Simulation summary

formula	space group	case	functional	remark	substitution energy E$_{sub}$ [eV]
LaAlO$_{3}$	No. 140	mercury incorporated on the aluminum sublattice, 1 of 8 replaced	SevenNet-0 (machine-learned potential)	-	9.8
ZrSnSe$_{4}$	No. 10	niobium incorporated on the tin sublattice, 1 of 4 replaced	DFT (r2SCAN)	doubtful: it includes the strain energy of another functional's geometry	-1.8
Ca$_{4}$BiAs	No. 107	silicon incorporated on the arsenic sublattice, 1 of 5 replaced	MACE-MPA-0 (machine-learned potential)	-	1.4
TaAsCl	P-6m2	Te substituting for Cl, 1 in 8	PET-OMat-S (machine-learned potential)	doubtful: it includes the strain energy of another functional's geometry	1.1